First-principles data

* MgCdHg2Te4 (R3m): r2SCAN formation energy -0.50 eV atom⁻¹